Computed values

Si3H8* dissociation to SiH3SiH2SiH2* + H* over the hexagonal MoSi2(10-11) surface with Si termination by rev-vdW-DF2 (remark: the saddle has no imaginary mode on a rigid slab; the saddle is mainly another motion than the bond's breaking) → r(Si···H) of the scissile bond in the transition structure 1.53 Å, Bader charge on the adsorbate in the transition state (net) -0.01 e, ZPE(TS) − ZPE(reactant state) -0.02 eV
formation of SiF* and an adsorbed hydrogen atom from SiHF* on silicon-terminated C49-type TiSi2(021) (Miller indices for a < c < b) by rev-vdW-DF2 → r(Si···H) of the scissile bond in the transition structure 2.19 Å, TS imaginary mode frequency with a frozen slab (absolute value) 642 cm⁻¹, Bader charge on the adsorbate in the transition state (net) -0.51 e, ZPE(TS) − ZPE(reactant state) -0.09 eV
bond scission in adsorbed Si3H8 yielding SiH3SiH2SiH2* + H* on the Ni/Si termination of NiSi(010) (Miller indices for b < a < c) by rev-vdW-DF2 (remark: the barrier may be too low, as DFT didn't follow the whole path) → r(Si···H) of the scissile bond in the transition structure 2.22 Å, TS imaginary mode frequency with a frozen slab (absolute value) 549 cm⁻¹, Bader charge on the adsorbate in the transition state (net) 0.15 e, ZPE(TS) − ZPE(reactant state) -0.08 eV
H scission step SiH2OC(CF3)(CHC(CF3)(O))* → SiHOC(CF3)(CHC(CF3)(O))* + H* on the (111) facet of Cu by rev-vdW-DF2 → r(Si···H) of the scissile bond in the transition structure 2.12 Å, TS imaginary mode frequency with a frozen slab (absolute value) 590 cm⁻¹, Bader charge on the adsorbate in the transition state (net) -0.78 e, ZPE(TS) − ZPE(reactant state) -0.12 eV
*SiHOH → *SiOH + *H over Ru(10-11) by rev-vdW-DF2 → r(Si···H) of the scissile bond in the transition structure 2.22 Å, TS imaginary mode frequency with a frozen slab (absolute value) 238 cm⁻¹, Bader charge on the adsorbate in the transition state (net) 0.41 e
the reaction SiHOC(CH3)(CHC(CH3)(O))* → SiOC(CH3)(CHC(CH3)(O))* + H* on Si-terminated CoSi2(111) by rev-vdW-DF2 → r(Si···H) of the scissile bond in the transition structure 2.58 Å, TS imaginary mode frequency with a frozen slab (absolute value) 429 cm⁻¹, Bader charge on the adsorbate in the transition state (net) -1.68 e, ZPE(TS) − ZPE(reactant state) -0.08 eV
loss of one H atom from adsorbed SiHOH to the surface, forming SiOH* and H*, on Si-terminated Mo3Si(110) by rev-vdW-DF2 → r(Si···H) of the scissile bond in the transition structure 2.46 Å, TS imaginary mode frequency with a frozen slab (absolute value) 424 cm⁻¹, Bader charge on the adsorbate in the transition state (net) -0.31 e, ZPE(TS) − ZPE(reactant state) -0.07 eV
*SiH2F → *SiHF + *H over Mo(321) by rev-vdW-DF2 → r(Si···H) of the scissile bond in the transition structure 2.02 Å, TS imaginary mode frequency with a frozen slab (absolute value) 565 cm⁻¹, Bader charge on the adsorbate in the transition state (net) -0.74 e, ZPE(TS) − ZPE(reactant state) -0.07 eV